Relaxed structures from a DFT study of P on Si's site near the interface of SiO2 on Si3N4

They can include metastable forms and reference structures, such as a clean host or a free molecule. Learned potentials proposed many of the starting structures, and made any amorphous part.

A periodic cell (H22N162O150PSi193, net moment 1 μB), relaxed in HSE06:
528
Lattice="11.3 11.3 0 -11.3 11.3 0 0.0291 0.0511 25.4063" pbc="T T T"
O -4.989 10.147 0.139
Si -4.428 8.626 0.243
O 6.314 10.173 0.162
N 1.803 6.467 0.29
Si 6.888 8.658 0.273
Si -8.084 9.729 0.304
Si 3.222 9.747 0.315
O -0.811 10.593 0.334
O 10.518 10.599 0.346
O -2.294 5.904 0.353
N -0.573 7.87 0.426
O -2.289 17.212 0.361
N 1.797 17.773 0.356
N -0.574 19.174 0.445
Si -1.69 2.229 0.692
Si -1.669 13.56 0.7
N -7.1 8.374 0.813
O 5.003 17.227 0.797
O -0.238 2.906 0.94
O 5.036 5.982 0.852
N 4.205 8.409 0.852
N 1.681 9.269 0.867
N 1.682 20.565 0.883
Si 1.118 1.963 1.018
O -0.22 14.255 0.955
N -7.523 11.146 1.078
N 3.776 11.164 1.1
Si 1.15 13.331 1.065
Si -5.163 16.124 1.079
Si 6.131 16.101 1.088
Si 3.473 3.887 1.212
N -3.004 3.09 1.303
Si -5.791 10.916 1.275
Si 5.508 10.931 1.301
N -3.002 14.407 1.29
Si 3.479 15.137 1.336
O 2.547 2.579 1.429
Si -1.288 6.616 1.397
Si -1.288 17.922 1.415
N -5.041 12.353 1.595
N 6.265 12.357 1.638
N -6.229 14.83 1.65
O 2.553 13.849 1.682
N 5.089 14.825 1.738
N -4.667 7.972 1.832
N -2.045 12.182 1.836
N 9.257 12.161 1.848
Si 1.525 6.125 1.927
N 6.643 8.003 1.86
Si -0.686 11.135 1.891
Si 10.625 11.13 1.908
N -0.091 5.505 1.98
N -0.096 16.814 2.009
Si 1.525 17.437 1.976
Si -3.538 12.91 2.069
Si 7.774 12.9 2.102
N 0.694 0.878 2.24
N 0.673 12.188 2.217
N 2.717 4.957 2.288
N 2.714 16.267 2.346
N -4.179 5.287 2.428
Si -6.261 8.428 2.376
Si 5.048 8.453 2.404
N -4.184 16.594 2.433
Si 1.306 9.195 2.563
Si 1.309 20.494 2.579
Si -5.806 13.483 2.674
Si 5.519 13.473 2.739
Si -3.257 3.899 2.807
N -0.315 9.771 2.85
N -6.094 10.071 2.796
N 5.209 10.091 2.825
Si -3.269 15.202 2.801
N -2.141 7.108 2.89
H -1.025 9.052 2.932
Si -7.549 11.029 2.869
Si 3.752 11.038 2.893
N -2.145 18.41 2.904
N -0.312 21.07 2.868
Si -3.898 6.927 2.95
N 1.483 7.537 3.043
Si -3.901 18.235 2.962
H -1.022 20.352 2.953
N 1.477 18.846 3.085
Si -0.304 4.612 3.435
N -4.256 13.867 3.392
N 7.077 13.861 3.43
H 3.617 6.934 3.474
N -8.912 10.187 3.512
N 2.38 10.185 3.508
Si -0.323 15.918 3.459
H 3.616 18.214 3.472
N -7.023 12.595 3.587
N 4.301 12.584 3.64
N 0.905 3.421 3.702
N -1.794 3.847 3.734
N -6.891 7.496 3.688
N 4.408 7.514 3.703
N 0.873 14.725 3.745
N -1.815 15.146 3.737
Si 0.717 1.696 3.832
Si 2.407 4.242 3.81
Si 0.706 12.994 3.83
Si 2.376 15.541 3.856
H -1.563 1.881 4.102
H -1.573 13.171 4.098
N -0.837 12.578 4.446
N -0.826 1.293 4.457
Si -1.635 6.711 4.524
Si -1.644 18.015 4.538
N -0.126 5.989 4.624
N -4.471 7.376 4.576
N 6.828 7.38 4.588
N -0.139 17.294 4.647
N 2.436 5.667 4.693
Si 1.355 6.911 4.696
N 2.415 16.969 4.736
Si 1.342 18.218 4.729
N -9.336 12.442 4.909
N 1.957 12.438 4.902
N 3.444 3.527 4.97
N 3.422 14.825 5.005
N -2.855 5.551 5.102
Si -9.404 10.717 5.099
Si 1.889 10.712 5.095
Si -7.772 13.165 5.09
Si 3.518 13.163 5.112
N -2.862 16.853 5.117
Si -6.054 7.204 5.156
Si 5.246 7.208 5.164
H -3.9 13.766 5.199
H 7.424 13.769 5.202
Si -2.258 4.02 5.453
Si -2.274 15.316 5.454
N 0.323 10.407 5.67
N 0.328 21.712 5.673
N -2.027 7.772 5.837
Si -1.018 11.604 5.777
Si 10.285 11.608 5.781
Si 3.31 4.987 5.939
Si -3.508 6.844 5.914
Si -3.513 18.146 5.927
N -2.034 19.074 5.851
N 4.868 5.664 6.016
N -3.245 14.006 5.951
N 8.072 14.014 5.961
Si 3.308 16.29 5.964
N 4.87 16.962 6.015
N 1.866 7.684 6.19
N -8.227 10.138 6.237
N 3.068 10.137 6.236
N 1.858 18.995 6.216
N -2.379 10.675 6.27
N 8.922 10.679 6.271
H -0.438 4.997 6.367
H -5.747 10.664 6.419
H 5.549 10.667 6.421
H -0.453 16.289 6.36
N -6.234 8.269 6.552
N 5.065 8.274 6.556
N -1.126 15.59 6.649
N -1.119 4.305 6.652
N -7.116 12.831 6.667
N 4.173 12.829 6.686
Si -7.942 8.519 6.796
Si 3.355 8.517 6.787
Si -2.003 9.078 6.885
Si -2.006 20.382 6.893
Si -7.019 11.128 6.964
Si 4.276 11.126 6.969
N -0.57 0.846 7.32
N 2.278 5.16 7.348
N -0.569 12.146 7.314
N -4.293 6.548 7.387
Si 0.354 10.634 7.376
N 2.284 16.468 7.375
Si -5.51 16.568 7.429
Si 5.796 16.567 7.425
N -4.3 17.851 7.398
Si 0.354 21.935 7.379
Si -3.831 13.783 7.545
Si 7.472 13.787 7.548
N -5.235 14.841 7.646
N 6.065 14.838 7.646
Si 1.831 6.784 7.723
N -3.603 9.153 7.729
N 7.692 9.159 7.734
Si -3.32 10.888 7.742
Si 7.979 10.893 7.743
Si 1.834 18.091 7.744
Si -4.969 8.127 7.844
Si 6.326 8.133 7.849
N -0.54 9.278 7.944
N -4.504 12.164 7.911
N 6.796 12.168 7.912
N -0.542 20.581 7.949
N -9.667 11.505 8.137
N 1.63 11.503 8.138
Si -6.62 13.842 8.076
Si 4.679 13.843 8.085
Si -1.043 3.791 8.242
Si -1.044 15.088 8.241
N 0.59 3.152 8.268
N 3.163 7.683 8.313
N 0.59 14.452 8.27
N 3.171 18.989 8.325
Si 0.535 1.49 8.409
Si 0.533 12.789 8.408
N -2.369 2.712 8.504
N -2.372 14.008 8.499
Si 1.962 4.061 8.617
Si 1.96 15.361 8.63
N -7.086 10.843 8.691
N 4.213 10.84 8.696
N 4.9 5.539 8.844
N 4.912 16.84 8.844
N 0.586 6.945 8.926
N -8.031 14.383 8.868
N 3.27 14.387 8.88
N 0.588 18.249 8.942
N -2.424 11.156 9.182
N 8.876 11.158 9.182
Si -5.637 11.667 9.228
Si 5.662 11.666 9.229
Si 0.243 8.598 9.291
Si 0.241 19.902 9.298
Si 4.296 7.014 9.432
Si -8.706 10.967 9.427
Si 2.592 10.966 9.428
Si 4.306 18.312 9.436
N -5.674 8.141 9.458
N 5.616 8.144 9.458
N -1.075 4.857 9.584
Si -1.892 12.752 9.574
Si 9.412 12.753 9.576
N -1.075 16.154 9.584
H -6.027 16.283 9.603
H 5.282 16.28 9.601
N -6.205 13.155 9.698
N 5.094 13.153 9.704
N 1.693 9.543 9.858
N 1.692 20.847 9.86
N -0.209 1.261 9.966
N -0.212 12.56 9.964
H -1.915 4.816 10.141
N 1.717 4.834 10.148
H -1.93 16.146 10.117
Si 0.252 5.739 10.192
N 1.71 16.128 10.162
Si 0.249 17.038 10.2
N -4.833 10.646 10.29
N 6.468 10.645 10.29
Si -7.735 13.594 10.405
Si 3.565 13.593 10.411
Si -3.248 11.175 10.672
Si 8.052 11.177 10.671
N -8.89 12.292 10.659
N 2.407 12.291 10.661
Si -5.424 9.134 10.837
Si 5.871 9.135 10.837
N -0.392 8.675 10.883
N -0.392 19.98 10.89
N 3.866 6.491 11.026
H -2.499 7.035 11.036
N -2.858 12.872 10.971
N 8.445 12.872 10.972
N 3.869 17.787 11.027
H -2.496 18.338 11.035
Si 2.93 5.02 11.339
Si 2.93 16.319 11.346
Si 0.654 0.854 11.366
Si 0.65 12.155 11.365
Si 1.175 9.206 11.456
Si 1.178 20.509 11.459
N -7.632 14.773 11.701
N 3.669 14.772 11.707
N -0.127 6.249 11.83
Si -1.325 7.534 11.763
N -0.127 17.551 11.837
Si -1.323 18.835 11.767
O -4.243 8.743 11.916
O 7.055 8.741 11.913
N -6.82 9.164 11.904
N 4.478 9.165 11.907
N -2.591 10.756 12.227
N 8.708 10.755 12.226
Si -7.529 7.632 12.31
Si 3.768 7.632 12.311
N -10.344 10.673 12.268
N 0.95 10.671 12.265
N 2.042 8.012 12.392
N 2.045 19.313 12.392
Si -2.216 12.469 12.482
Si 9.086 12.467 12.484
N -0.508 1.587 12.589
N -0.512 12.889 12.588
O 2.235 5.414 12.768
O 2.239 16.718 12.774
Si 1.157 6.614 12.925
O -5.702 16.033 12.938
O 5.604 16.034 12.938
Si 1.159 17.917 12.929
Si -3.855 9.934 12.998
Si 7.443 9.934 12.993
N -5.204 11.057 13.023
N 6.093 11.056 13.024
Si -6.779 14.828 13.249
N -1.69 8.163 13.314
Si -6.678 10.235 13.303
Si 4.619 10.234 13.306
Si 4.525 14.83 13.252
N -1.691 19.458 13.319
H -1.117 8.975 13.516
O -8.023 11.12 13.501
O 3.27 11.113 13.506
H -1.121 20.271 13.524
O -5.895 13.534 13.581
O 5.407 13.536 13.586
N 4.655 7.049 13.75
N -6.639 7.05 13.748
O -3.261 12.941 13.658
O 8.04 12.938 13.658
Si -9.582 10.746 13.786
Si 1.709 10.743 13.785
Si -5.287 5.96 13.912
O -3.842 6.751 13.89
Si -4.789 12.443 13.943
Si 6.511 12.441 13.944
Si -5.295 17.257 13.917
O -3.849 18.046 13.893
Si 0.119 1.876 14.13
Si 0.115 13.179 14.129
O 1.168 3.092 14.216
O 1.167 14.393 14.203
O 0.84 6.884 14.504
Si -2.886 7.941 14.518
O 0.845 18.191 14.507
Si -2.892 19.236 14.517
O 3.59 3.722 14.608
N -3.73 9.441 14.65
N 7.571 9.439 14.642
O -10.347 11.874 14.611
O 0.942 11.873 14.608
O 3.591 15.028 14.607
O 1.513 9.427 14.667
O 1.532 20.73 14.671
N -6.447 9.544 14.887
N 4.854 9.541 14.89
O -1.056 2.122 15.188
Si -6.775 7.917 15.237
Si 4.519 7.915 15.24
O -1.055 13.434 15.192
O -5.096 5.163 15.322
O -5.11 16.458 15.326
Si 2.24 3.292 15.428
Si 1.531 8.024 15.449
Si 2.236 14.598 15.418
O -4.904 11.832 15.457
O 6.398 11.828 15.457
Si 1.541 19.327 15.453
Si -5.019 10.196 15.628
Si 6.288 10.19 15.621
O 3.049 7.632 15.822
O 3.058 18.928 15.826
O -2.18 7.759 15.957
O -2.197 19.058 15.962
O -5.659 7.401 16.323
O 5.625 7.391 16.331
O -8.88 13.186 16.268
O 2.409 13.187 16.25
O 1.538 4.376 16.463
O 1.533 15.683 16.451
Si -4.96 5.973 16.71
Si -4.977 17.262 16.719
Si -1.061 1.98 16.789
Si -1.062 13.288 16.793
O -0.799 17.105 16.836
O -0.782 5.81 16.853
O 0.824 8.248 16.874
O 0.831 19.554 16.876
Si -1.994 6.799 17.241
O -5.182 9.986 17.241
O 6.154 9.966 17.232
O 8.75 12.845 17.161
O -2.555 12.868 17.171
Si -2.01 18.092 17.24
O 0.089 0.968 17.277
O -3.469 6.106 17.333
O 0.081 12.266 17.274
O -3.484 17.397 17.337
Si 0.215 4.663 17.401
Si -9.607 12.207 17.395
Si 1.688 12.202 17.375
Si 0.212 15.974 17.392
O -0.728 3.371 17.494
O -9.329 10.586 17.505
O 1.967 10.582 17.482
O -0.715 14.672 17.506
O 5.483 16.429 17.745
O -5.831 16.414 17.755
Si 1.22 9.257 18.094
Si 1.22 20.557 18.103
O 4.688 14.098 18.385
Si 7.976 13.083 18.547
O -6.633 14.111 18.496
Si -5.477 10.783 18.63
Si 5.835 10.769 18.609
Si -3.332 13.096 18.557
O 7.281 14.546 18.597
O -4.031 14.555 18.622
O -1.64 7.522 18.661
O -0.204 9.701 18.73
O -4.465 12.005 18.702
O 6.839 11.997 18.703
O 2.267 12.873 18.733
Si 5.81 15.212 18.739
O -1.65 18.815 18.659
O -0.208 20.991 18.739
O -6.924 11.482 18.828
O 4.384 11.467 18.755
O -9.048 12.88 18.761
Si -5.498 15.227 18.784
O 0.598 5.045 18.909
O 0.591 16.385 18.892
Si 3.831 12.944 19.134
O 2.097 8.403 19.186
Si -7.499 12.949 19.217
O 2.096 19.701 19.192
Si -1.316 8.854 19.549
Si -1.329 20.145 19.55
O -2.255 12.798 19.715
O 9.055 12.784 19.703
O -2.733 9.583 19.782
O 8.554 9.576 19.779
O -5.258 9.838 19.934
O 6.03 9.834 19.923
O 3.819 6.565 20.238
O 5.745 15.93 20.177
O -5.539 15.972 20.209
O 3.834 17.865 20.213
Si 0.715 4.979 20.513
Si 2.491 7.481 20.481
Si 0.736 16.268 20.492
Si 2.502 18.77 20.476
O 3.92 13.405 20.677
O 1.84 15.111 20.725
O 1.807 3.832 20.82
O -7.466 13.385 20.773
O 1.284 6.459 20.908
Si -3.926 9.842 20.861
Si 7.359 9.843 20.855
O 1.309 17.739 20.913
Si 4.832 5.632 21.116
O -0.685 8.763 21.054
Si 4.838 16.913 21.081
O -0.71 20.05 21.06
Si -2.335 12.294 21.248
Si 8.953 12.288 21.239
O -0.677 4.571 21.296
O -0.648 15.845 21.28
O -3.635 11.325 21.501
O 7.647 11.329 21.486
Si 3.132 14.541 21.51
Si 3.095 3.26 21.604
O -1.062 11.373 21.613
O 10.217 11.362 21.625
O 2.862 8.476 21.714
O 2.865 19.753 21.721
O 4 4.546 21.99
O -5.513 6.536 21.98
O 5.767 6.563 22.021
O -4.03 8.706 22.011
O 7.254 8.724 22.018
O -2.341 13.712 22.035
O 8.922 13.715 22.01
O 3.994 15.839 21.959
Si -0.456 9.973 22.14
Si -0.474 21.259 22.146
Si -1.288 3.546 22.441
O 1.12 10.291 22.37
O 1.106 21.559 22.367
Si -1.264 14.859 22.454
O 2.654 13.763 22.818
O -0.044 2.645 22.917
Si -4.49 7.398 22.875
Si 6.802 7.426 22.901
Si -9.124 9.204 22.965
Si 2.189 9.231 22.963
O -8.668 13.856 22.959
O -0.022 13.997 23.001
O -3.217 6.472 23.273
O -3.213 17.806 23.278
O -1.171 9.479 23.5
O -1.168 20.768 23.516
O -1.987 4.308 23.69
Si 1.401 14.246 23.683
O -1.98 15.644 23.679
Si 1.286 2.812 23.784
O 1.253 8.185 23.779
O 1.455 15.923 23.756
O 1.27 19.445 23.8
O 3.676 17.846 24.017
O 3.688 6.647 24.078
O -8.089 9.823 24.06
O 3.22 9.842 24.069
O 1.223 4.372 24.323
Si -2.973 5.353 24.433
N -5.185 7.784 24.395
N 6.137 7.814 24.431
Si -2.968 16.682 24.431
P 2.452 5.548 24.466
Si 2.542 16.805 24.591
H -1.756 13.128 24.734
H 9.494 13.098 24.727
O 1.31 1.608 24.876
O 1.492 13.195 24.912
O -4.38 4.759 25.025
O -4.379 16.09 25.015
O 3.441 4.461 25.087
Si -6.591 7.167 25.14
Si -1.341 9.274 25.088
Si -1.326 20.584 25.108
Si 4.73 7.207 25.191
O 3.355 15.54 25.195
Si 1.077 8.007 25.362
O -2.855 8.878 25.355
O 8.459 8.919 25.396
Si 1.078 19.29 25.391
